NH2/H-terminated GaN(10-10) (one NH2 per surface Ga, one H per surface N), reaction N-GaMe2* + NH2 → N-GaMe(CH2)* + NH3 (hydrogen abstraction by a radical; following N-H* + GaMe3 → N-GaMe2* + CH4; the grafted Ga is bonded to one N and one NH2 of the surface), simulation box cross-sectional area: 0.99 nm2
functional: r2SCAN+rVV10
ZPVE correction to ΔE‡ referenced to the adsorbed reactants: -0.04 eV
ZPE contribution to the barrier height measured from the separated reactants: -0.01 eV
ΔZPVE from isolated reactants to isolated products: 0.05 eV

otherwise H-covered Si0.75Ge0.25(001)-2×1, strained to the lattice of Si (−1.0%), reaction SiH2Cl2(g) → SiH2Cl* + Cl* (dissociative adsorption) at the two atoms of one dimer (bare Ge and bare Ge), 2.36 nm² cell
functional: r2SCAN+rVV10
remark: one random arrangement of the alloy
zero-point vibrational contribution to the activation energy out of the adsorbed precursor state: -0.02 eV
zero-point vibrational energy (ZPVE) correction to the TS energy, relative to the separated reactants: -0.01 eV
ΔZPE_ads before reaction: 0.01 eV
ΔE_ZPE of the product state, referenced to the separated reactants: 0.01 eV